{"compound": "In₂TeSe₂", "space_group": "I4₁md", "method": "r2SCAN+rVV10", "calculated least direct gap [eV]": 1.77}